With r²SCAN+rVV10, we obtain for CdIn2GeAs4 (I-42m) a theoretical density of 5.59 g cm⁻³, an E_hull (compound itself excluded from the hull) of 6 meV/atom and an atomization energy per atom of 3.11 eV per atom.
With HSE06 hybrid DFT, we obtain for Sn₂As₂Te₅ (P-3m1) a calculated smallest direct gap of 0.31 eV and a calculated band gap in the presence of spin-orbit coupling of 0.00 eV.
Calculations on the Cu₂₃Ag₁₇(001) surface (P1) with RPBE (remark: relaxed again to a volume 8% larger than its try's) yield a RPBE Ead(CO) of -0.55 eV, a RPBE Ead(COOH) of 0.03 eV and a DFT-RPBE adsorption energy of CO relative to that of COOH of -0.58 eV.
Calculations on the (102) surface of HfPtZn (Pnma) with r2SCAN meta-GGA yield a surface energy σ of 1.69 J m-2.